Simulation summary

At the HISS level, an interstitial Ir atom in monoclinic hafnium dioxide (P2₁/c, no. 14) (net spin 1 μB at charge +4 and 0 μB at charge +3) (remark: an unsure charge correction; such values missed their lab check) shows a spectral width of the emission at T = 0 K (e⁻ capture, initial q = +4) of 0.53 eV.

At the hybrid DFT (HSE06) level, interstitial Si in β-Si3N4 (P63/m) (net spin 1 μB at charge -3 and 0 μB at charge -4, in a metastable form at charge -4) (remark: an unsure charge correction; such values missed their lab check) shows an emission bandwidth at 0 K for hole capture by a center of charge -4 of 0.55 eV.